DFT results

LaAu3In4 (P4/mmm), (001) surface, ending in 2 In over Au / r2SCAN meta-GGA / workfunction: 4.12 eV
yttrium hafnium nitride (Y2Hf2N3) (C2/m), (100) slab, terminated by half a layer of Y over Hf / r2SCAN meta-GGA / workfunction: 3.93 eV
Cu2HgSnSe3S (11-1) surface (Cm), terminated by Hg over Se / r2SCAN meta-GGA / workfunction: 5.49 eV
copper vanadium oxide (Cu2V6O15) (P-1), (001) slab, terminated by Cu over Cu and 2 O / r2SCAN meta-GGA / workfunction: 5.34 eV
calcium niobium oxide (CaNbO3) (R3c), (0001) slab, terminated by Ca over 3 O / r2SCAN meta-GGA / workfunction: 2.83 eV
terbium aluminum silicide (TbAl2Si2) (P-3m1), (10-10) slab, terminated by half a layer of Tb over AlSi / r2SCAN meta-GGA / workfunction: 3.09 eV
barium bismuth oxide (BaBiO3) (Pm-3m), (100) slab, terminated by BaO over BiO2 / r2SCAN meta-GGA / workfunction: 2.41 eV
tetragonal Ru2Sn3 (001) surface, terminated by half a layer of Ru over 2 Sn / r2SCAN meta-GGA / workfunction: 4.23 eV
hafnium zirconium copper silicide (HfZrCuSi4) (Cmcm), (010) slab, terminated by Si over Hf / r2SCAN meta-GGA / workfunction: 4.20 eV
lanthanum yttrium copper silicide (LaYCu2Si2) (P-3m1), (0001) slab, terminated by CuSi over Y / r2SCAN meta-GGA / workfunction: 5.00 eV
intermetallic YHfRu2 (100) surface (P4/mmm), terminated by half a layer of YHf over 2 Ru / r2SCAN meta-GGA / workfunction: 3.14 eV
intermetallic Cu2ZrIn (110) surface (Fm-3m), terminated by Cu2ZrIn over Cu2ZrIn / r2SCAN meta-GGA / workfunction: 4.54 eV
intermetallic TbRhIn (0001) surface (P-62m), terminated by Rh2In3 over Tb3Rh / r2SCAN meta-GGA / workfunction: 4.12 eV
yttrium platinum germanide (YPtGe) (Pnma), (100) slab, terminated by half a layer of Y over Ge, Pt, Pt, Ge and 2 Y / r2SCAN meta-GGA / workfunction: 2.51 eV
Ce2WC2 (P42/mnm), (101) surface, ending in half a plane of Ce over W / r2SCAN meta-GGA / workfunction: 2.93 eV
intermetallic Pt2PdAl (111) surface (Fmmm), terminated by Pd over PtAl / r2SCAN meta-GGA / workfunction: 4.99 eV
half-Heusler TiFeSb (100) surface, terminated by Fe over TiSb / r2SCAN meta-GGA / workfunction: 3.14 eV
tungsten arsenide (W2As3) (C2/m), (20-1) slab, terminated by As over As / r2SCAN meta-GGA / workfunction: 5.08 eV
Sc6Sn2O (Fm-3m), (110) surface, ending in half a plane of Sc over Sc2Sn2O / r2SCAN meta-GGA / workfunction: 3.31 eV
strontium ruthenium oxide (SrRuO3) (C222_1), (010) slab, terminated by Sr2O2 over 2 O / r2SCAN meta-GGA / workfunction: 2.58 eV; vs experiment: SrRuO3 (Pnma): work function 5.3 eV
cubic SiP2 (110) surface, terminated by half a layer of P over Si2P2 / r2SCAN meta-GGA / workfunction: 5.09 eV
YPd2GeSi (001) surface (I4mm), terminated by half a layer of Ge over Y / r2SCAN meta-GGA / workfunction: 4.27 eV
TiVP (Pnma), (001) surface, ending in Ti over P / r2SCAN meta-GGA / workfunction: 4.12 eV
CuAuSn (I4/mmm), (001) surface, ending in Sn over Au / r2SCAN meta-GGA / workfunction: 4.61 eV